crystal; space group; functional; remark; result
SrB2S4; Cccm; DFT (PBEsol); -; "Voigt–Reuss–Hill shear modulus 26.97 GPa; aggregate Young's modulus Y (VRH) 68.05 GPa; isotropic Poisson ratio (VRH) 0.262; isotropic aggregate VP 5.299 km/s; polycrystalline shear wave velocity 3.011 km/s"
KNaN2Cl; C2/m; PET-MAD-S 1.6 (machine-learned potential); -; "Voigt–Reuss–Hill shear modulus 14.28 GPa; aggregate Young's modulus Y (VRH) 35.45 GPa; highest zone-center phonon frequency of the computed cell 1941 cm⁻¹; energy of mixing ΔE_mix (reference states: K2N2Cl and Na2N2Cl, both in space group C2/m) 16.63 meV atom⁻¹; isotropic Poisson ratio (VRH) 0.241; isotropic aggregate VP 4.471 km/s"
Cd3SnSeTe3; R3m; PET-OMAD-S (machine-learned potential); -; "Voigt–Reuss–Hill shear modulus 22.51 GPa; aggregate Young's modulus Y (VRH) 59.18 GPa; elastic stiffness coefficient c11 82.41 GPa; elastic stiffness coefficient c12 35.75 GPa; elastic stiffness coefficient c13 41.64 GPa; elastic stiffness coefficient c33 75.34 GPa"
ilmenite-type MgGeO3; R-3; PET-OMAD-S (machine-learned potential); -; "Voigt–Reuss–Hill shear modulus 94.99 GPa; aggregate Young's modulus Y (VRH) 241.0 GPa; elastic stiffness coefficient c11 347.6 GPa; elastic stiffness coefficient c12 134.3 GPa; elastic stiffness coefficient c13 87.24 GPa; elastic stiffness coefficient c33 272.7 GPa"
ordered Cd0.2Zn0.8S; R3m; PET-OMat-S (machine-learned potential); -; "Voigt–Reuss–Hill shear modulus 29.39 GPa; aggregate Young's modulus Y (VRH) 76.61 GPa; elastic stiffness coefficient c11 104.5 GPa; elastic stiffness coefficient c12 47.33 GPa; elastic stiffness coefficient c13 38.49 GPa; elastic stiffness coefficient c33 126.9 GPa"
PtWTaTi; F-43m; PET-MAD-S 1.6 (machine-learned potential); -; "Voigt–Reuss–Hill shear modulus 85.25 GPa; aggregate Young's modulus Y (VRH) 224.7 GPa; elastic stiffness coefficient c11 286.1 GPa; elastic stiffness coefficient c12 165.2 GPa; elastic stiffness coefficient c44 107.3 GPa; isotropic Poisson ratio (VRH) 0.318"
V4Au2CN; P-3m1; PET-OMAD-S (machine-learned potential); -; "Voigt–Reuss–Hill shear modulus 84.13 GPa; aggregate Young's modulus Y (VRH) 221.2 GPa; elastic stiffness coefficient c11 303.9 GPa; elastic stiffness coefficient c12 136.8 GPa; elastic stiffness coefficient c13 146.7 GPa; elastic stiffness coefficient c33 321.5 GPa"
Cu2MgPd3; P-3m1; EAM (force field); doubtful: it relaxed to a cell whose proportions differ from the given one's by over 8%; "Voigt–Reuss–Hill shear modulus 31.22 GPa; aggregate Young's modulus Y (VRH) 86.54 GPa; elastic stiffness coefficient c11 188.9 GPa; elastic stiffness coefficient c12 108.2 GPa; elastic stiffness coefficient c13 83.48 GPa; elastic stiffness coefficient c33 209.7 GPa"
GaAs2; Pa-3; PET-OMAD-S (machine-learned potential); -; "Voigt–Reuss–Hill shear modulus 23.36 GPa; aggregate Young's modulus Y (VRH) 62.73 GPa; elastic stiffness coefficient c11 96.83 GPa; elastic stiffness coefficient c12 51.14 GPa; elastic stiffness coefficient c44 23.72 GPa; isotropic Poisson ratio (VRH) 0.343"
ordered KAlSe1.5Te0.5; C2; SevenNet-0+D3(BJ) (machine-learned potential); -; "Voigt–Reuss–Hill shear modulus 5.96 GPa; aggregate Young's modulus Y (VRH) 16.63 GPa; isotropic Poisson ratio (VRH) 0.395; isotropic aggregate VP 3.115 km/s; polycrystalline shear wave velocity 1.298 km/s; elastic Debye temperature θD 142.1 K"
Zn3Hg3Se3STe2; Cm; PET-OMat-S (machine-learned potential); -; "Voigt–Reuss–Hill shear modulus 17.90 GPa; aggregate Young's modulus Y (VRH) 47.33 GPa; highest zone-center phonon frequency of the computed cell 266.5 cm⁻¹; energy of mixing ΔE_mix (reference states: Hg3Zn3Se4Te2 and Hg3Zn3S4Te2, both in space group Cm) -3.352 meV atom⁻¹; isotropic Poisson ratio (VRH) 0.322; isotropic aggregate VP 3.257 km/s"
Hg6S5Se; Pmm2; DFT (PBEsol); -; "Voigt–Reuss–Hill shear modulus 15.33 GPa; aggregate Young's modulus Y (VRH) 42.29 GPa; isotropic Poisson ratio (VRH) 0.380; isotropic aggregate VP 3.203 km/s; polycrystalline shear wave velocity 1.410 km/s; elastic Debye temperature θD 160.2 K"
NiRh2LiC; P4/mmm; MACE-MPA-0 (machine-learned potential); -; "Voigt–Reuss–Hill shear modulus 65.69 GPa; aggregate Young's modulus Y (VRH) 172.4 GPa; elastic stiffness coefficient c11 294.0 GPa; elastic stiffness coefficient c12 102.5 GPa; elastic stiffness coefficient c13 79.07 GPa; elastic stiffness coefficient c33 272.6 GPa"
C2BrNO; P-1; DFT-LDA; -; "Voigt–Reuss–Hill shear modulus 4.45 GPa; aggregate Young's modulus Y (VRH) 11.69 GPa; isotropic Poisson ratio (VRH) 0.314"
GaBAsSb; Pmm2; PET-MAD-S 1.6 (machine-learned potential); -; "Voigt–Reuss–Hill shear modulus 54.31 GPa; aggregate Young's modulus Y (VRH) 132.3 GPa; isotropic Poisson ratio (VRH) 0.218; HV (empirical estimate) 8.200 GPa; isotropic aggregate VP 5.166 km/s; polycrystalline shear wave velocity 3.101 km/s"
ordered Ga0.6Al0.4P0.2As0.8; R3m; PET-MAD-S 1.6 (machine-learned potential); -; "Voigt–Reuss–Hill shear modulus 41.57 GPa; aggregate Young's modulus Y (VRH) 103.6 GPa; elastic stiffness coefficient c11 131.6 GPa; elastic stiffness coefficient c12 40.29 GPa; elastic stiffness coefficient c13 32.16 GPa; elastic stiffness coefficient c33 141.4 GPa"
PtTeClF; P-1; r2SCAN+rVV10; -; "Voigt–Reuss–Hill shear modulus 13.61 GPa; aggregate Young's modulus Y (VRH) 35.81 GPa; highest zone-center phonon frequency of the computed cell 418.6 cm⁻¹; isotropic Poisson ratio (VRH) 0.315"
ordered Cd0.25Zn0.25Hg0.5Se0.25Te0.75; Cm; DFT (PBEsol); -; "Voigt–Reuss–Hill shear modulus 15.55 GPa; aggregate Young's modulus Y (VRH) 41.84 GPa; highest zone-center phonon frequency of the computed cell 188.9 cm⁻¹; energy of mixing ΔE_mix (reference states: CdHg3SeTe3 and CdZn3SeTe3, both in space group R3m) 3.758 meV atom⁻¹; isotropic Poisson ratio (VRH) 0.345; isotropic aggregate VP 3.082 km/s"
Sr2SbI; R-3m; PET-OMAD-S (machine-learned potential); -; "Voigt–Reuss–Hill shear modulus 13.54 GPa; aggregate Young's modulus Y (VRH) 33.44 GPa; elastic stiffness coefficient c11 43.51 GPa; elastic stiffness coefficient c12 12.53 GPa; elastic stiffness coefficient c13 12.81 GPa; elastic stiffness coefficient c33 29.30 GPa"
Au4PdY; F-43m; PET-MAD-S 1.6 (machine-learned potential); -; "Voigt–Reuss–Hill shear modulus 38.18 GPa; aggregate Young's modulus Y (VRH) 104.4 GPa; elastic stiffness coefficient c11 173.8 GPa; elastic stiffness coefficient c12 110.4 GPa; elastic stiffness coefficient c44 43.24 GPa; isotropic Poisson ratio (VRH) 0.368"
Zn2PdNiRh2Ca4; Cm; SevenNet-0 (machine-learned potential); -; "Voigt–Reuss–Hill shear modulus 20.26 GPa; aggregate Young's modulus Y (VRH) 55.29 GPa; highest zone-center phonon frequency of the computed cell 205.0 cm⁻¹; energy of mixing ΔE_mix (reference states: Ca2RhPdZn and Ca2RhNiZn, both in space group Imm2) 1.150 meV atom⁻¹; isotropic Poisson ratio (VRH) 0.365; isotropic aggregate VP 4.238 km/s"
CuRh3; P4/mmm; MACE-MPA-0 (machine-learned potential); -; "Voigt–Reuss–Hill shear modulus 101.4 GPa; aggregate Young's modulus Y (VRH) 263.0 GPa; elastic stiffness coefficient c11 388.4 GPa; elastic stiffness coefficient c12 114.2 GPa; elastic stiffness coefficient c13 171.6 GPa; elastic stiffness coefficient c33 263.8 GPa"
Na2ScBO4; I-4; SevenNet-0 (machine-learned potential); -; "Voigt–Reuss–Hill shear modulus 32.49 GPa; aggregate Young's modulus Y (VRH) 85.64 GPa; elastic stiffness coefficient c11 147.1 GPa; elastic stiffness coefficient c12 44.44 GPa; elastic stiffness coefficient c13 66.87 GPa; elastic stiffness coefficient c33 79.41 GPa"
Ti6CuPd; Pm-3; EAM (force field); -; "Voigt–Reuss–Hill shear modulus 22.06 GPa; aggregate Young's modulus Y (VRH) 61.90 GPa; elastic stiffness coefficient c11 212.8 GPa; elastic stiffness coefficient c12 52.54 GPa; elastic stiffness coefficient c44 5.50 GPa; isotropic Poisson ratio (VRH) 0.403"